When a Sn atom (in C6H18SbSi2Sn; bonded to Sb, and to O of the surface) of the adsorbed product of the step O-SnCl* + Sb(SiMe3)3 → O-Sn(Sb(SiMe3)2)* + SiMe3Cl (earlier: SnCl2 binds at O-H and loses Cl as HCl) on α-cristobalite SiO2(101) surface with 4.9 single silanol groups per nm² (surface coverage 0.61 nm⁻²) is calculated with PBEsol ΔSCF on r2SCAN+rVV10 geometries (remark: not checked against measurements; the product may have lower forms; less sure, as electrons probably drifted into a level that the hole pulls down), the core-level Sn 3d5/2 binding-energy shift (relative to Sn bonded to 2 Cl in gaseous SnCl2) is -2.55 eV.
When a Sn atom (bonded to 4 N, and to N of the surface) of intact adsorbed Sn(NMe2)4 on clean β-Si3N4(0001) slab (surface coverage 0.67 nm⁻²) is calculated with PBEsol ΔSCF on r2SCAN+rVV10 geometries (remark: not checked against measurements; the surface is metastable, as it has a lower form; less sure, as electrons probably drifted into a level that the hole pulls down), the core-level Sn 3d5/2 binding-energy shift (relative to Sn bonded to 4 N in gaseous Sn(NMe2)4) is 1.12 eV.
We ran PBEsol ΔSCF on r2SCAN+rVV10 geometries on a Sn atom (bonded to 4 Cl, and to Ir of the surface) of intact adsorbed SnCl4 on p(2×2)-O/Ir(111) (0.25 ML, fcc hollow) (surface coverage 0.98 nm⁻²) (remark: not checked against measurements; at best metastable, as a reacted form is lower) and found that its core-level Sn 3d5/2 binding-energy shift (relative to Sn bonded to 4 Cl in gaseous SnCl4, after adding the adsorbate-free surface's work function) is -3.34 eV.